crystal, system, theory, remark, result
CH₃CC* dissociation to CH₂CC* + H* at the (110) surface of molybdenum, -, harmonic transition-state theory on rev-vdW-DF2, this method missed its lab check on barriers, "log10 of the forward rate constant in s⁻¹ (200 °C) 6.8; log10 of the forward rate constant in s⁻¹ (300 °C) 7.9; log10 of the forward rate constant in s⁻¹ (400 °C) 8.6; log10 of the backward rate constant in s⁻¹ (300 °C, per site at unit coverages) 8.2"
RuO₄* → RuO₃* + O* on Ru(101̄5) precovered with 8.9 O/nm², cell cross-section 1.35 nm^2, harmonic transition-state theory on RPBE//rev-vdW-DF2, "the layer rearranges into a higher form than its reference, and a lower one may exist; the barrier may be too high, as the path starts above the reactants' lowest state; the search may have missed a lower arrangement of the layer; the saddle is mainly another motion than the bond's breaking; may be too fast, as any rise to the separated fragments isn't counted", log10 of the forward rate constant in s⁻¹ (200 °C) 8.0; log10 of the forward rate constant in s⁻¹ (300 °C) 8.9; log10 of the forward rate constant in s⁻¹ (400 °C) 9.5